Formula	Symmetry	Functional	Result
RhPd2Pt9	No. 123	r2SCAN	maximum local spin magnetic moment μ_spin within a sphere 1.09 μB
BaFeRhAs2	No. 119	r2SCAN	maximum local spin magnetic moment μ_spin within a sphere 2.83 μB
Mn2Rh5InB2	No. 127	r2SCAN	maximum local spin magnetic moment μ_spin within a sphere 4.20 μB; energy of the lowest competing magnetic order relative to the lowest altermagnetic order -32 meV per magnetic atom
MgCrPt6	P4/mmm	r2SCAN	maximum local spin magnetic moment μ_spin within a sphere 3.08 μB
BaAg2OsBr8	P-1	r2SCAN+rVV10	maximum local spin magnetic moment μ_spin within a sphere 1.13 μB
Cu2ZnTeO6	C2/c	r2SCAN+U	maximum local spin magnetic moment μ_spin within a sphere 0.68 μB; avg. spin splitting (VBM − 1 eV to VBM) 0.050 eV; splitting between spin-up and spin-down bands averaged over the bottom 1 eV of empty states 0.060 eV; energy of the lowest competing magnetic order relative to the lowest altermagnetic order 0.0 meV per magnetic atom
RbCrSnO4	Pm	r2SCAN+U	maximum local spin magnetic moment μ_spin within a sphere 2.49 μB
γ-MnO(OH)	-	r2SCAN+U	maximum local spin magnetic moment μ_spin within a sphere 3.33 μB; energy of the lowest competing magnetic order relative to the lowest altermagnetic order -43 meV per magnetic atom